* Rh2O3(III)-type In2O3, (001) facet, O-terminated, with In and O beneath, from the bulk band edges: DFT-HSE06 ionization potential (IP) 7.02 eV [experiment: In2O3 (Ia-3): ionisation energy = 8.15 eV]
* Na2Ba2B10O17(OH)2 [C2], (201) facet, terminated by half a plane of Na2O2, with B beneath, from the bulk band edges: DFT-HSE06 ionization potential (IP) 7.16 eV